Simulation summary

Mo₃Co₃Al₂ (space group R32, #155), at p = 4 GPa by r2SCAN meta-GGA → relative volume variation -1.766 %
InGaPSb (space group R3m, #160) by r2SCAN meta-GGA (remark: without LO-TO splitting) → highest Γ-point phonon frequency 310 cm^-1
Na₂Au₂Ba₂TeSe₃ (space group P1, #1) by r2SCAN meta-GGA → mean nearest-neighbour (NN) separation for tellurium 2.579 Å
YAgSSe (space group R3̄m, #166) by PET-MAD-S 1.6 (machine-learned potential) → lowest zone-center optical phonon frequency (negative if imaginary) 49.10 cm^-1